DFT results

Sn3GeC4 (Amm2)
functional: HSE06
remark: doubtful: it includes the strain energy of another functional's geometry
excess enthalpy over a mechanical mixture of P42/mnm GeC and P42/mnm SnC: 46.59 meV/atom